HgBeTe2 (mercury beryllium telluride) in I-42d, Te_{Hg} / HSE06 / ε(−/2−) − E_v 1.47 eV / E_c − ε(−/2−) 0.44 eV
Ag2CdS4Si in Pmn21, Vac_{S}, site 2a at 0 0.39 0.87, in the growth that favours it most / r2SCAN with HSE06 band edges / defect formation energy E^f for a mid-gap Fermi level 1.78 eV
polar orthorhombic zirconia, Ti_{i} / r2SCAN with HSE06 band edges (remark: further charges may be stable) / ε(+/0) − E_v 4.12 eV / E_c − ε(+/0) 1.37 eV
AgAuO2 (silver gold oxide) in P21/c, C_{O} / HSE06 (remark: further charges may be stable) / ε(0/−) − E_v 1.32 eV / E_c − ε(0/−) 0.49 eV